DFT results

Task: estimate the r2SCAN+rVV10 result for a two-dimensional structure of HfTeSe (remark: doubtful: it includes the strain energy of another functional's geometry).
Answer: mixing enthalpy ΔH$_{mix}$ with respect to HfSe$_{2}$ and HfTe$_{2}$ in the same 2D structure 9.919 meV atom⁻¹

Q: What does CHGNet 0.3.0 (machine-learned potential) give for a two-dimensional structure of ordered HfTe$_{1.5}$Se$_{0.5}$ (remark: doubtful: the cell and its end members may not have kept one structure)?
A: The mixing enthalpy ΔH$_{mix}$ with respect to HfSe$_{2}$ and HfTe$_{2}$ in the same 2D structure is -9.980 meV atom⁻¹.

Q: What does LDA give for a two-dimensional structure of ordered HfTe$_{1.75}$Se$_{0.25}$ (remark: doubtful: it includes the strain energy of another functional's geometry)?
A: The mixing enthalpy ΔH$_{mix}$ with respect to HfSe$_{2}$ and HfTe$_{2}$ in the same 2D structure is 0.390 meV atom⁻¹.